Simulation summary

- Ta₂Ni₂Zn₃ (C2/m, no. 12): r²SCAN avg. NN distance at the Ta site (12 neighbors) 2.798 angstrom
- TaAl₆ (C2/m, no. 12): GGA-PBEsol avg. NN distance at the Ta site (12 neighbors) 2.826 angstrom
- Ta₂MoAl₇Co (Cm, no. 8): r²SCAN avg. NN distance at the Ta site (12 neighbors) 2.789 angstrom
- ZrTaAg₈ (C2/m, no. 12): GGA-PBEsol avg. NN distance at the Ta site (12 neighbors) 2.891 angstrom
- TaWAl₆ (C2/m, no. 12): GGA-PBEsol avg. NN distance at the Ta site (12 neighbors) 2.803 angstrom
- TaPtGe (P2₁/m, no. 11): r²SCAN avg. NN distance at the Ta site (12 neighbors) 2.846 angstrom
- TaAu₆Ag (C2/m, no. 12): r²SCAN avg. NN distance at the Ta site (12 neighbors) 2.882 angstrom